DFT results

We ran BLYP on neutral V(O) in InLiO (space group P4/mmm) (-1.5% biaxial strain in the (001) plane of the ordered structure, 24-atom supercell) and found that its DOS near E_F (about ±0.4 eV) is 0.169 states/eV per atom.